crystal, symmetry, system, theory, remark, result
α-Al2O3, R-3c, "Hf on Al's site, charge 0, spin 1/2, about C3 symmetry, nucleus: Al with 6 O at 1.84 to 1.97 Å, 3.62 Å from the atom with the most spin, mean of 3 alike", PBEsol on HSE06 geometries, the isotropic part lacks core polarization, isotropic component of the aluminum-27 hyperfine interaction 11.1 MHz; ²⁷Al anisotropic hyperfine constant b (A∥ = a + 2b) 0.27 MHz
amorphous InGaZnO₄ cooled from the melt at 270 K/ps, -, "In atom (neighbours O at 2.04, 2.25 and 2.36 Å; H at 1.92 Å; nearest metal In at 3.30 Å; 1.8 Å from the defect) with the most spin in its sphere at an O vacancy holding one H (charge 0; as H on metal; the missing O was bonded to 2 In and 1 Zn; nearest metals In at 1.8 Å, In at 2.0 Å, In at 2.6 Å, Ga at 3.2 Å and Ga at 3.3 Å)", HSE06 on r²SCAN geometries, not checked against measurements; a learned potential made the glass; this method's Ga and In couplings were 30 to 70% too small in two measured radicals; the isotropic part lacks core polarization; this form is never the stable one in HSE06, ¹¹⁵In hyperfine tensor average (Axx + Ayy + Azz)/3 4392 MHz; ¹¹⁵In hyperfine interaction along the principal axis of weakest coupling 4291 MHz; principal hyperfine parameter Aii of ¹¹⁵In (second largest in magnitude) 4294 MHz; ¹¹⁵In A-tensor principal value (largest by absolute value) 4590 MHz
gas-phase dissociative ionization e⁻ + Ta(NtBu)(NH2) → Ta(NH2)⁺ + NtBu + 2 e⁻, -, -, r²SCAN-D4//ωB97X-D3(BJ), not checked against measurements; a ground state's spin is unsure, thermochemical threshold at 0 K 12.54 eV
CH₃O on Mo(110), -, A = 1.12 nm², rev-vdW-DF2, -, Φ at 11.6 adsorbates per nm² 2.31 eV; mean Bader charge per adsorbate at 11.6 per nm² -0.62 e; Φ at 12.5 adsorbates per nm² 2.63 eV; mean Bader charge per adsorbate at 12.5 per nm² -0.61 e
Ga₂O₃ in the amorphous state, -, "Ga atom (bonded to 4 O; 2.76 Å from the defect) at interstitial H (charge -1; as a hydroxyl; nearest metals Ga at 2.4 Å, Ga at 2.4 Å, Ga at 2.8 Å, Ga at 3.2 Å and Ga at 3.4 Å)", DFT-r2SCAN, "not checked against measurements; a learned potential made the glass; metals trap two of the electrons, and in HSE06 such forms are almost never as stable as charge +1; includes a lasting rearrangement of the glass; without the cell's charged background, about 0.2 eV higher per unit of positive charge; with the core hole its sign may differ", "ΔEB(Ga 1s, initial state) with respect to the pristine-film Ga average -0.12 eV; initial-state Ga 1s core-level shift (CLS) from the same atom's binding energy in the pristine structure -0.05 eV"
"Si(110), with one H on each top Si atom, after replacing 7.2 H per nm² by F", -, "removal of one surface atom as SiF2(g), 1.25 nm² cell", r²SCAN+rVV10, not checked against measurements; an upper bound, "lowest removal energy found among the sites, with any ligands supplied by the surface 3.76 eV"
"alpha-cristobalite SiO₂ (101) surface, single silanol coverage 4.9 /nm²", -, "reaction O-H* + O-Hf(NEtMe)3* → (O)2Hf(NEtMe)2* + HNEtMe (later ligand exchange; following O-H* + Hf(NEtMe)4 → O-Hf(NEtMe)3* + HNEtMe; the grafted Hf is bonded to one O and one OH of the surface), surface supercell of 1.63 nm²", r²SCAN+rVV10, -, "zero-point correction to the activation barrier (from an intermediate) 0.00 eV; ZPE correction to the reaction energy, with separated products as the final state 0.03 eV"
"Ru(0001), with a full layer of H in fcc hollows", -, "C atom (in C11H24N3Zr, which has no bond to the surface; bonded to H, 2 C and Zr; one of 5 alike) of reacted ZrCp(NMe2)3 (turned into C11H24N3Zr (with H from the slab, with no bond to the surface)), coverage 0.99 per nm²", r²SCAN ΔSCF on r²SCAN+rVV10 geometries, not checked against measurements; other products may be lower, "initial-state part of the C 1s shift (relative to C bonded to H, 2 C and Zr in gaseous ZrCp(NMe2)3, after adding the adsorbate-free surface's work function) 2.31 eV"
reaction of [Sn(NH₃)₃(H₂O)₂]²⁺ with NH₃ in water to give [Sn(NH₃)₄]²⁺ and 2 H₂O, -, -, ωB97M-V/C-PCM//B3LYP-D4 with no outer waters, the same calculation in ωB97M-V/SMD missed its lab check, log K for binding at 25 °C 1.7
"rearranged form of amorphous Si3N4 with F and NH, after replacing 0.9 N per nm² by 3 F each", -, cell area 1.16 nm², HSE06//r²SCAN+rVV10, one patch of a glass that a learned potential made, "valence band edge of the top half of the slab, referenced to the vacuum level -7.48 eV; lowest unoccupied state in the upper half of the slab, referenced to the vacuum level -2.20 eV"
gas-phase dipolar dissociation e⁻ + Rh(NH₂) → Rh⁺ + NH₂⁻ + e⁻, -, -, CCSD(T)//ωB97X-D3(BJ), not checked against measurements; an atom's spin-orbit lowering may be too small, thermochemical threshold at 0 K 9.26 eV
isolated H⁰–Ga⁰ atom pair, -, "lowest electronic state found, positive when Ga carries the partial positive charge", scalar-relativistic r²SCAN, -, dipole moment μ at an interatomic distance of 0.05 Å -0.11 D; dipole moment μ at an interatomic distance of 0.07 Å -0.13 D; dipole moment μ at an interatomic distance of 0.1 Å -0.11 D; dipole moment μ at an interatomic distance of 0.125 Å -0.10 D; dipole moment μ at an interatomic distance of 0.15 Å -0.09 D; dipole moment μ at an interatomic distance of 0.2 Å -0.10 D
clean amorphous HfO₂ surface, -, "etch step CF3I(g) → CF3 (on 1 Hf and 1 O) + I (on 1 Hf) (CF3I breaking its C-I bond), cell area 1.19 nm²", transition-state theory on rev-vdW-DF2//r²SCAN+rVV10, not checked against measurements; one patch of a glass that a learned potential made, "log10 of the rate per empty site in s⁻¹ for gas-phase reactant at 1 Torr crossing the barrier at 250 °C -8.4; log10 of the rate per empty site in s⁻¹ for gas-phase reactant at 1 Torr crossing the barrier at 600 °C -4.4; log10 k (k in s⁻¹) at 25 °C, starting from the adsorbed state -16.4; log10 k (k in s⁻¹) at 250 °C, starting from the adsorbed state -4.0; log10 k (k in s⁻¹) at 600 °C, starting from the adsorbed state 2.6"
wurtzite AlN, P63mc, "C on Al's site, charge +1, atom: N with 1 C at 1.59 Å and 3 Al at 2.00 Å, 1.6 Å from the defect", PBEsol ΔSCF on r²SCAN geometries, such values missed their lab check, ΔEB(N 1s) relative to the perfect crystal 1.53 eV
CH₃CHCH₃ on Si-terminated tetragonal WSi₂(112), -, -, rev-vdW-DF2, this method missed its lab check, ΔEf [CH₄(g)/H₂(g) reference] 0.71 eV
tetragonal (P42/nmc) ZrO2 with Mg on 3.12% of the cation sites and compensating vacancies on 1.56% of the O sites, -, "clamped to the polar phase's (001) plane at -3% biaxial strain, in its own lowest orientation, one quasi-random Zr31MgO63 cell", r²SCAN+rVV10, -, mean Bader charge on Mg atoms 1.77 e; mean Bader charge on Zr atoms 2.69 e; mean Bader charge on O atoms -1.35 e
gas-phase reaction GeH3(SH) → GeH3 + SH, -, -, PBE0-D3(BJ), not checked against measurements, "DH_298 (bond dissociation enthalpy) 321.9 kJ mol⁻¹; entropy of reaction, ΔS_rxn (T = 298 K, P = 1 bar) 138 J/(mol K)"
surface reaction MoBr₄* + H* → MoBr₃* + HBr* on the Si-terminated (112) surface of tetragonal MoSi₂, -, -, RPBE//rev-vdW-DF2, this method puts whole depositions too far uphill, reaction energy for separately adsorbed reactants and products -0.41 eV
α-germanium(II) selenide, -, "Cl(Se) defect, best-case growth conditions for incorporation, μ_Cl = -1.44 eV and μ_Se = -0.45 eV with the elemental standard states as zero", r²SCAN+rVV10 with HSE06 band edges, not checked against measurements, ΔEf(q = +1) with the Fermi energy at the VBM 0.17 eV; ΔEf(q = -1) with the Fermi energy at the VBM 2.59 eV; midgap formation energy 0.85 eV
amorphous In-Ga-Zn oxide (In:Ga:Zn = 1:3:2), -, "In atom (neighbours O at 2.10, 2.17, 2.23, 2.25, 2.33 and 2.33 Å; nearest metal Zn at 3.27 Å; 5.01 Å from the defect) at an O vacancy (charge +1; the missing O was bonded to 2 Ga and 1 Zn; nearest metals Ga at 1.7 Å, Ga at 1.7 Å, Zn at 2.6 Å, Ga at 3.3 Å and Zn at 3.5 Å)", LAK on r²SCAN geometries, a learned potential made the glass; this form is never the stable one in HSE06, s-orbital spin population in the atom's PAW sphere 0.003 electrons; spin-up minus spin-down p occupancy of the atom's PAW sphere 0.002 electrons; d spin density integrated over the atom's PAW sphere 0.001 electrons
gallium mononitride, -, "Cu(Ga) defect, charge +1, spin 3/2, about C3v symmetry, nucleus: Ga with 4 N at 1.94 to 1.96 Å, 6.37 Å from the atom with the most spin, mean of 6 alike", DFT-HSE06, the isotropic part lacks core polarization, ⁶⁹Ga principal hyperfine coupling constant (smallest in magnitude) -1.76 MHz; ⁶⁹Ga principal hyperfine coupling constant (second largest in magnitude) -2.74 MHz; principal value of A(⁶⁹Ga) with the greatest magnitude -2.82 MHz
an O vacancy holding one H in amorphous In-Ga-Zn oxide (In:Ga:Zn = 1:3:6), -, "charge -1, with H bonded to Zn at 1.62 Å, In at 1.94 Å, and 2.62 Å from the nearest O", DFT-r2SCAN, a learned potential made the glass; this method's wavenumbers just missed their lab check, frequency of the highest harmonic H mode 1554 cm-1; Bader atomic charge of H -0.47 e
the gas-phase reaction Nb(CH3)3Cl2 → Nb(CH3)3Cl + Cl, -, -, a collision-limit estimate on r²SCAN-D4//PBE0-D3(BJ) with Lindemann falloff, not checked against measurements, "log k upper limit (base 10, k in s⁻¹) at 300 °C and 100 Pa N₂ -16.8"
TiI3 adsorbed on Si-terminated C54-TiSi2(111), -, -, optB88-vdW//rev-vdW-DF2, the same calculation in rev-vdW-DF2 missed its lab check, adsorption energy (negative values indicate binding) -2.77 eV; formation energy referenced to solid Ti and gas-phase HI and H₂ -5.40 eV
hafnium zirconate, #7, "Al(Hf) defect, polar orthorhombic phase, Hf and Zr in alternate (001) planes, charge +1, spin 1, about C1 symmetry, nucleus: Hf with 7 O at 2.02 to 2.23 Å, 3.73 Å from the atom with the most spin", DFT-HSE06, "a lower, rearranged state exists; the isotropic part lacks core polarization", isotropic component of the ¹⁷⁷Hf hyperfine tensor -12.8 MHz; b(¹⁷⁷Hf) in A∥ = a + 2b -0.31 MHz
amorphous In-Ga mixed oxide with a molar In-to-Ga ratio of 3:1, -, "In atom (with a share of the trapped electrons; neighbours O at 2.13, 2.21, 2.29 and 2.49 Å; nearest metal In at 2.88 Å; 2.21 Å from the defect) at an O vacancy (charge 0; the missing O was bonded to 3 In and 1 Ga; nearest metals In at 1.9 Å, In at 2.2 Å, In at 2.5 Å, Ga at 3.1 Å and Ga at 3.5 Å)", DFT-r2SCAN, not checked against measurements; a learned potential made the glass; it may ionize in a larger cell; includes a lasting rearrangement of the glass; with the core hole its sign may differ, "ΔEB(In 1s, initial state) with respect to the pristine-film In average 0.34 eV; initial-state In 1s core-level shift (CLS) from the same atom's binding energy in the pristine structure 0.06 eV"
the gas-phase dissociative ionization e⁻ + PO2H → P(O)H + O⁺ + 2 e⁻, -, -, r²SCAN-D4//ωB97X-D3(BJ), not checked against measurements, thermochemical threshold at 0 K 19.69 eV
"GaN (wurtzite), Sc content 33.3% of cation sites", -, "(0001)-oriented film at +3% biaxial strain, single Ga₃₂Sc₁₆N₄₈ special quasirandom structure", HSE06 on r²SCAN+rVV10 geometries, this method missed its lab check, computed electronic band gap (counting any defect levels) 3.25 eV
O-covered Pt(111) (3.7 O atoms per nm² on the terrace), -, "etch step *PtO + *O → PtO2(g) (the Pt is an adatom, and takes O from the terrace), cell area 1.07 nm²", RPBE//r²SCAN+rVV10, not checked against measurements; a structure isn't fully relaxed; its electronic state is in doubt, desorption energy of the gaseous product from its lowest adsorbed form found 1.14 eV
aqueous [Ru(C6H5O7)(OH)(H2O)2]⁻, -, "octahedral, doublet, ligand bound by 1 alcohol O and 2 carboxyl O, protonated at carboxyl O; ligand, in any protonation state: citrate", B3LYP-D4/C-PCM with no outer waters, -, internuclear distance between the most positively charged H and the O bonded to it 0.972 Å; zero-point energy 478.9 kJ mol⁻¹; coordination number of Ru 6
reaction RhF6(g) + 3 H2O(g) → Rh(s) + 3/2 O2(g) + 6 HF(g), -, -, ωB97M-V with measured sublimation enthalpies, this method missed its lab check, "change in enthalpy on reaction, ΔH, at 298 K -3.11 eV"
polar orthorhombic (Pca21) Hf0.5Zr0.5O2 with Ce on 6.25% of the cation sites, -, "(001) film at +2% biaxial strain, one quasi-random Hf15Zr15Ce2O64 cell, single domain, axis 1 the long one and 3 along the polarization as counted from fluorite", r²SCAN+rVV10, not checked against measurements, elastic stiffness constant C44 84 GPa; elastic stiffness constant C55 69 GPa; elastic stiffness constant C66 102 GPa